Simulation summary

Compound; System; Method; Remark; Shortest nonbonded distance from adsorbate F to surface Ga [Å]; Largest change in C-F bond length on adsorption [Å]
octafluorocyclobutane adsorbed on fluorinated β-Ga2O3(010), with 2.9 terminal F and 8.7 bridging F per nm²; coverage 0.73 per nm², intact; r2SCAN+rVV10; the surface is metastable, as it has a lower form; 2.53; 0.021